LT-PtTiGe, Co dopant on a Pt site, 1 out of 8 by PBEsol (remark: doubtful) -> net μ$_{spin}$ per cell 0.045 Bohr magnetons, largest local magnetic moment (spin contribution) 0.004 Bohr magnetons
AlGa$_2$P$_3$ (100) (space group Imm2), t$_{film}$ = 3.9 Å by PBE -> calculated band gap 2.0 eV
ordered Ga$_{0.2}$Al$_{0.8}$P (space group Cm) by GFN1-xTB (tight binding) -> average volume per atom 22 Å3/atom
WSSe (space group Imm2), freestanding sheet, N = 2 layers by rev-vdW-DF2 -> electron affinity 3.9 eV
SnGeSeTe (11$\bar{2}$0) (space group R3m), t$_{film}$ = 4.2 Å by PBE -> surface energy per unit area 0.2 J/m2
BiSbSTe2 (space group R3m), sheet, 2 layers by HSE06 (remark: doubtful) -> electron affinity 5.7 eV
NiZnAl4 (space group I422), Cu substituting for Ni, 1 in 4 by LDA -> D(E) averaged from about 0.4 eV below to about 0.4 eV above E$_F$ 0.352 states/eV per atom
germanium telluride (001) (space group Pnma), t$_{film}$ = 6.4 Å by PBE -> surface energy per unit area 0.3 J/m2
NdLaH$_6$ (space group R$\bar{3}$m) by PBE (remark: doubtful) -> D(E) averaged from about 0.4 eV below to about 0.4 eV above E$_F$ 0.294 states/eV per atom, spin polarization near E$_F$ 90.62 %
MoTiSi$_4$ (space group F222) by PBEsol -> E$_f$ -0.6 eV/atom
TiSnO4 (space group P21/c) by PBE (remark: doubtful) -> hole effective mass (harmonic mean over directions) 0.914 m0
indium nitride, Cd dopant on an In site, x_Cd = 5.56% by WC (remark: doubtful) -> net μ$_{spin}$ per cell 0.000 Bohr magnetons, largest local magnetic moment (spin contribution) 0.000 Bohr magnetons
SnGeSSe (space group Pmc21), sheet, 1 layer by PBE (remark: doubtful) -> electron affinity 3.8 eV
SnTiSe$_4$ (space group P3m1), neutral Se vacancy (site 3 of 4), 24-atom supercell, elemental reference states by MACE-MPA-0 (machine-learned potential) (remark: doubtful: it includes the strain energy of another functional's geometry) -> energy of formation 1.1 eV
c-boron nitride (110), t$_{film}$ = 3.8 Å by r2SCAN (remark: doubtful: it includes the strain energy of another functional's geometry) -> surface energy per unit area 3.2 J/m2
PbCl2-type calcium fluoride (001), t$_{film}$ = 13.9 Å by PBE -> electron affinity 1.0 eV
Al$_4$PAs$_2$Sb (space group R3m), neutral Al antisite on the Sb site, 32-atom supercell, elemental reference states by PBE (remark: doubtful: it includes the strain energy of another functional's geometry) -> energy of formation 1.6 eV
MgZn2O3 (space group R3), neutral Mg vacancy (site 1 of 2), 24-atom cell by LDA (remark: doubtful: the moment doesn't fit the electron count, so bands are partly filled on this k-mesh) -> net μ$_{spin}$ per cell 1.74 Bohr magnetons, largest local magnetic moment (spin contribution) 0.279 Bohr magnetons
TaSiC$_2$ (11$\bar{2}$0) (space group R3m), t$_{film}$ = 8.0 Å by r2SCAN -> vacuum work function 4.2 eV
Bi$_2$Sb$_4$TeSe$_8$, freestanding sheet by PBEsol -> IP 5.5 eV
beta-beryllium oxide, neutral Be vacancy, cell size N$_{atoms}$ = 32 by r2SCAN -> average outward relaxation of the first-neighbor shell around the defect 0.142 Å, maximum displacement of a host atom from its unrelaxed position 0.168 Å
CaFCl (11$\bar{2}$0) (space group P6$_3$/mmc), t$_{film}$ = 5.9 Å by revPBE -> IP 6.6 eV
2H-molybdenum diselenide (space group P6$_3$/mmc), neutral Mo vacancy, cell size N$_{atoms}$ = 24 by PBE+D3(BJ) -> average outward relaxation of the first-neighbor shell around the defect -0.069 Å, maximum displacement of a host atom from its unrelaxed position 0.069 Å
Sn2GeSiO8 (space group P2), In substituting for Ge, 1 in 4 by r2SCAN+D3(BJ) -> calculated widest gap in the density of states around E$_F$ 2.596 eV, calculated HOMO-LUMO energy gap ΔE$_{HL}$ 0.000 eV
CrTiCl$_6$ (space group C2), freestanding sheet, 1-layer-thick film by rev-vdW-DF2 -> electron affinity 5.3 eV
YScN2 (space group P4/mmm), (110) surface, 16.5 Å film by BLYP -> calculated minimum direct energy gap 0.158 eV
AlY$_3$N$_4$ (11$\bar{2}$0) (space group R$\bar{3}$m), t$_{film}$ = 6.7 Å by PBEsol -> calculated minimum direct energy gap 1.125 eV
Si5Ge4Sn (space group R3m) by GFN1-xTB (tight binding) -> G$_{VRH}$ 34.08 GPa, polycrystalline Young's modulus (Hill) 88.57 GPa, C$_{11}$ 121.8 GPa, C$_{12}$ 51.89 GPa, C$_{13}$ 43.40 GPa, C$_{33}$ 141.9 GPa
AlCoAg (100) (space group I4mm), t$_{film}$ = 7.2 Å by r2SCAN -> vacuum work function 4.0 eV
Zn2HfSnO6 (space group P21/c), (010) surface, 10.7 Å film by LDA -> IP 6.4 eV
Al$_2$YGe$_2$ (space group P$\bar{3}$m1), Ga dopant on a Ge site, 1 out of 12 by PBEsol -> D(E) averaged from about 0.4 eV below to about 0.4 eV above E$_F$ 0.293 states/eV per atom
CoFe (space group Cmmm), (010) surface, 11.9 Å film by SevenNet-l3i5 (machine-learned potential) -> surface energy per unit area 2.7 J/m2